Computed values

| compound | space group | method | result |
|---|---|---|---|
| Cs9InO4 | I4/mcm | r2SCAN+rVV10 | average Bader volume of Cs 77.0 Å^3; average Bader volume of In 15.3 Å^3; average Bader volume of O 19.2 Å^3 |
| Ba2Mg3In5 | #72 | DFT-r2SCAN | average Bader volume of Ba 30.6 Å^3; average Bader volume of Mg 10.3 Å^3; average Bader volume of In 41.0 Å^3 |
| Mg2Rh5ZnSi2 | #127 | DFT-r2SCAN | average Bader volume of Mg 5.7 Å^3; average Bader volume of Rh 20.4 Å^3; average Bader volume of Zn 11.8 Å^3; average Bader volume of Si 9.6 Å^3 |
| La6SbS4 | #63 | r2SCAN+rVV10 | average Bader volume of La 25.4 Å^3; average Bader volume of Sb 43.8 Å^3; average Bader volume of S 27.8 Å^3 |
| Cs3VBr6 | #167 | r2SCAN+U+rVV10 | average Bader volume of Cs 38.3 Å^3; average Bader volume of V 10.4 Å^3; average Bader volume of Br 39.3 Å^3 |
| Ba3Au2In9 | #71 | DFT-r2SCAN | average Bader volume of Ba 27.9 Å^3; average Bader volume of Au 29.3 Å^3; average Bader volume of In 28.1 Å^3 |
| Ba4Pt3Au | Pmm2 | DFT-r2SCAN | average Bader volume of Ba 27.6 Å^3; average Bader volume of Pt 33.6 Å^3; average Bader volume of Au 33.2 Å^3 |
| Ag2Au5Zn3 | C2/c | DFT-r2SCAN | average Bader volume of Ag 16.7 Å^3; average Bader volume of Au 19.4 Å^3; average Bader volume of Zn 11.9 Å^3 |
| BaPd2GeSe4 | #121 | r2SCAN+rVV10 | average Bader volume of Ba 25.1 Å^3; average Bader volume of Pd 22.6 Å^3; average Bader volume of Ge 15.9 Å^3; average Bader volume of Se 26.8 Å^3 |
| Cs3K2TlF6 | #12 | DFT-r2SCAN | average Bader volume of Cs 34.0 Å^3; average Bader volume of K 20.5 Å^3; average Bader volume of Tl 29.7 Å^3; average Bader volume of F 17.7 Å^3 |
| Sc11Pd4Au9 | #65 | DFT-r2SCAN | average Bader volume of Sc 10.9 Å^3; average Bader volume of Pd 22.2 Å^3; average Bader volume of Au 26.9 Å^3 |
| Mg3RhAg2 | #164 | DFT-r2SCAN | average Bader volume of Mg 5.8 Å^3; average Bader volume of Rh 29.2 Å^3; average Bader volume of Ag 26.9 Å^3 |
| Hf3Po2 | I4/mmm | r2SCAN+rVV10 | average Bader volume of Hf 19.6 Å^3; average Bader volume of Po 36.6 Å^3 |
| LaCu2Zn10 | #69 | DFT-r2SCAN | average Bader volume of La 21.5 Å^3; average Bader volume of Cu 13.6 Å^3; average Bader volume of Zn 15.0 Å^3 |
| Ca2Y | #63 | DFT-r2SCAN | average Bader volume of Ca 28.5 Å^3; average Bader volume of Y 59.5 Å^3 |
| NaLaIn2Cl6 | #146 | r2SCAN+rVV10 | average Bader volume of Na 9.1 Å^3; average Bader volume of La 20.8 Å^3; average Bader volume of In 33.6 Å^3; average Bader volume of Cl 34.4 Å^3 |
| CrFe2Pt | #123 | DFT-r2SCAN | average Bader volume of Cr 10.3 Å^3; average Bader volume of Fe 11.5 Å^3; average Bader volume of Pt 19.4 Å^3 |
| BiMn(AsO4)2 | #119 | r2SCAN+U | average Bader volume of Bi 14.2 Å^3; average Bader volume of Mn 9.5 Å^3; average Bader volume of As 7.9 Å^3; average Bader volume of O 14.1 Å^3 |
| Fe3Pt12Ga | #123 | DFT-r2SCAN | average Bader volume of Fe 9.5 Å^3; average Bader volume of Pt 16.4 Å^3; average Bader volume of Ga 10.3 Å^3 |
| HfPd4Zn2Ga | #123 | DFT-r2SCAN | average Bader volume of Hf 12.6 Å^3; average Bader volume of Pd 17.9 Å^3; average Bader volume of Zn 12.1 Å^3; average Bader volume of Ga 12.5 Å^3 |
| Sr2Zn3Ga4Ge | #115 | DFT-r2SCAN | average Bader volume of Sr 19.1 Å^3; average Bader volume of Zn 19.1 Å^3; average Bader volume of Ga 21.3 Å^3; average Bader volume of Ge 23.4 Å^3 |
| Li4Y3NpTe8 | #166 | r2SCAN+rVV10 | average Bader volume of Li 4.3 Å^3; average Bader volume of Y 16.3 Å^3; average Bader volume of Np 23.2 Å^3; average Bader volume of Te 46.4 Å^3 |
| HoPtAl | Pnma | DFT-r2SCAN | average Bader volume of Ho 15.8 Å^3; average Bader volume of Pt 33.0 Å^3; average Bader volume of Al 9.0 Å^3 |
| Zr3NbPd2 | #123 | DFT-r2SCAN | average Bader volume of Zr 15.6 Å^3; average Bader volume of Nb 22.5 Å^3; average Bader volume of Pd 22.9 Å^3 |